Computed values

DFT-PBEsol gives the (100) surface of FePt (space group C2/m) (4.3 Å film) a magnetic moment of 1.71 μB/atom.
DFT-PBEsol predicts that the (100) surface of Fe2NiGa (space group I4/mmm) (5.2 Å film) has a magnetic moment of 1.33 μB/atom.
r2SCAN+rVV10 gives MoRh2Co (space group I4/mmm) a magnetic moment of 0.49 μB/atom.
r2SCAN+D3(BJ) gives a two-dimensional crystal of ErSCl (space group Pmmn) (1-layer) a magnetic moment of 1.00 μB/atom.
DFT-PBEsol predicts that Ir<sub>3</sub>Co<sub>4</sub> (space group Imm2) (remark: not the ground state) has a magnetic moment of 0.73 μB/atom.
DFT (LDA) gives YTi<sub>2</sub>Ga<sub>2</sub>(100) surface (space group I4/mmm) (4.0 Å thick film) a magnetic moment of 0.44 μB/atom.
DFT-PBEsol gives Fe<sub>2</sub>Rh<sub>3</sub>Cu (space group P-3m1) a magnetic moment of 1.39 μB/atom.
r2SCAN+rVV10 predicts that strontium iron niobate (Sr<sub>2</sub>FeNbO<sub>6</sub>) (space group P2<sub>1</sub>/c) (remark: not the ground state) has a magnetic moment of 0.50 μB/atom.
DFT-r2SCAN gives the (100) surface of ErMn2Ge2 (space group I4/mmm) (7.8 Å film) (remark: doubtful: the cell isn't fully relaxed) a magnetic moment of 2.18 μB/atom.
DFT (LDA) predicts that Fe<sub>2</sub>Te (space group P-3m1) has a magnetic moment of 0.91 μB/atom.
DFT-PBEsol gives Cr2TaNbC4 (space group R-3m) a magnetic moment of 0.39 μB/atom.
DFT-PBEsol predicts that TiFeCoGa(110) surface (space group F-43m) (8.1 Å thick film) has a magnetic moment of 0.18 μB/atom.